Calculated properties

Crystal & Method & Remark & ρ (insulator) [g/cm^3] & Insulator's high-frequency relative permittivity ε_∞ \\
\hline
amorphous Hf0.7Mg0.3O1.7 on GaN & DFT (r2SCAN) & a learned potential made the glass & 8.00 & 3.91 \\